Calculations on Si2CN4 [No. 41] with r2SCAN (remark: without LO-TO splitting) yield a highest phonon wavenumber at q = 0 (without LO–TO splitting) of 2336 cm^-1. Calculations on ordered ZrIn0.5Al0.5 [No. 65] with PBEsol (remark: without LO-TO splitting) yield a highest phonon wavenumber at q = 0 (without LO–TO splitting) of 263 cm^-1.